Calculated properties

* Mo3NbTaW [P2_1/m, monoclinic], (1 0 0) surface, 13.5 Å film: r2SCAN+SOC (remark: doubtful: it includes the strain energy of another functional's geometry) specific surface energy 3.00 J m⁻²
* Mo2NbTa [P4/mmm, tetragonal], Zr_Ta center, 1 in 8: r2SCAN lattice constant a 3.223 angstrom, lattice constant c 6.448 angstrom, average nearest-neighbor distance at the 8-coordinate dopant site 2.824 angstrom, ΔV/V (per-atom volumes) 0.574 %
* La2Ni2Sn [P4/mbm], (100) surface, 3.7 Å film: r2SCAN+rVV10 E_vac − EF 2.39 eV
* Mo6NbTa [P4/mmm, tetragonal], Nb_Mo⁰ center (site 3 of 3), 32-atom cell, from the pure elements: mBEEF (remark: doubtful: it includes the strain energy of another functional's geometry) formation enthalpy 0.00 eV